MgPt2Sc2 [#71] / r²SCAN (remark: metallic, and in good metals electrons carry most of the heat) / κel at 300 K from the Wiedemann–Franz relation: 22 W m-1 K-1 / Pugh ratio (K/G): 2.94 / longitudinal speed of sound: 4.42 km s⁻¹ / transverse sound velocity: 2.14 km s⁻¹ / vm: 2.41 km s⁻¹ / Debye characteristic temperature: 269 K / glass limit of κ_lat: 0.68 W m-1 K-1
SmPd2Ga2 [I4/mmm] / r²SCAN (remark: metallic, and in good metals electrons carry most of the heat) / κel at 300 K from the Wiedemann–Franz relation: 30 W m-1 K-1 / Pugh ratio (K/G): 4.68 / longitudinal speed of sound: 3.92 km s⁻¹ / transverse sound velocity: 1.60 km s⁻¹ / vm: 1.81 km s⁻¹ / Debye characteristic temperature: 203 K / glass limit of κ_lat: 0.56 W m-1 K-1
Zr2GaN [R3m] / r²SCAN (remark: metallic, and in good metals electrons carry most of the heat) / κel at 300 K from the Wiedemann–Franz relation: 22 W m-1 K-1 / Pugh ratio (K/G): 1.57 / longitudinal speed of sound: 6.41 km s⁻¹ / transverse sound velocity: 3.76 km s⁻¹ / vm: 4.17 km s⁻¹ / Debye characteristic temperature: 491 K / glass limit of κ_lat: 1.2 W m-1 K-1
CN3Sc8 [#166] / r²SCAN (remark: metallic, and in good metals electrons carry most of the heat) / κel at 300 K from the Wiedemann–Franz relation: 28 W m-1 K-1 / Pugh ratio (K/G): 1.68 / longitudinal speed of sound: 7.23 km s⁻¹ / transverse sound velocity: 4.16 km s⁻¹ / vm: 4.62 km s⁻¹ / Debye characteristic temperature: 543 K / glass limit of κ_lat: 1.3 W m-1 K-1
YIn7 [Fm-3m] / r²SCAN (remark: metallic, and in good metals electrons carry most of the heat) / κel at 300 K from the Wiedemann–Franz relation: 29 W m-1 K-1 / Pugh ratio (K/G): 3.62 / longitudinal speed of sound: 3.08 km s⁻¹ / transverse sound velocity: 1.38 km s⁻¹ / vm: 1.56 km s⁻¹ / Debye characteristic temperature: 157 K / glass limit of κ_lat: 0.37 W m-1 K-1
AlAuPd2 [#123] / r²SCAN (remark: metallic, and in good metals electrons carry most of the heat) / κel at 300 K from the Wiedemann–Franz relation: 120 W m-1 K-1 / Pugh ratio (K/G): 2.45 / longitudinal speed of sound: 4.77 km s⁻¹ / transverse sound velocity: 2.45 km s⁻¹ / vm: 2.74 km s⁻¹ / Debye characteristic temperature: 330 K / glass limit of κ_lat: 0.88 W m-1 K-1
AgCaCuLa [#216] / r²SCAN (remark: metallic, and in good metals electrons carry most of the heat) / κel at 300 K from the Wiedemann–Franz relation: 25 W m-1 K-1 / Pugh ratio (K/G): 2.37 / longitudinal speed of sound: 3.68 km s⁻¹ / transverse sound velocity: 1.91 km s⁻¹ / vm: 2.14 km s⁻¹ / Debye characteristic temperature: 219 K / glass limit of κ_lat: 0.49 W m-1 K-1
Hf5Sb3Zn [#193] / r²SCAN (remark: metallic, and in good metals electrons carry most of the heat) / κel at 300 K from the Wiedemann–Franz relation: 15 W m-1 K-1 / Pugh ratio (K/G): 1.74 / longitudinal speed of sound: 4.35 km s⁻¹ / transverse sound velocity: 2.48 km s⁻¹ / vm: 2.76 km s⁻¹ / Debye characteristic temperature: 302 K / glass limit of κ_lat: 0.70 W m-1 K-1